First-principles data

Task: estimate the r2SCAN meta-GGA result for the (100) surface of InPd4Sb3 [Imm2] (8.1 Å film).
Answer: surface energy 0.92 J/m^2

Task: estimate the r2SCAN meta-GGA result for a (001) slab of tetragonal Sn₂Pd₄La [No. 136] (t_film = 10.6 Å).
Answer: surface energy 1.31 J/m^2

Task: estimate the r2SCAN meta-GGA result for the (110) surface of MgHf2Zr [P4mm] (10.9 Å film).
Answer: surface energy 1.66 J/m^2

Q: What does HSE06 hybrid DFT give for the (100) surface of LaAg2Al2 [P4/nmm] (11.0 Å film) (remark: doubtful: it includes the strain energy of another functional's geometry)?
A: The surface energy is 1.16 J/m^2.